Simulation summary

- VRu4Ge3 (I4/mmm, no. 139): GGA-PBEsol N(E) within ~0.2 eV of EF 0.499 states/eV per atom, spin polarisation in the vicinity of the Fermi level 73.09 %, maximum local spin moment 0.776 Bohr magnetons, MAE per atom (> 0 for easy axis) 0.001 meV atom⁻¹, magnetocrystalline anisotropy constant K (K > 0 for an easy axis) 0.017 MJ/m³, M_orb for the most magnetic atomic species -0.001 Bohr magnetons
- ZrTiTa2Hf4Ge4 (Pmm2, no. 25): r²SCAN ΔHf -0.4 eV/atom
- CeFeO3 (R-3c): PBEsol+SOC (remark: doubtful) magnetization M 0.4 μB per atom
- Cd2HgZn2Te5 (R3m, no. 160), R3m order with 30% unlike pairs: PET-OMat-S (machine-learned potential) ΔHf -0.4 eV/atom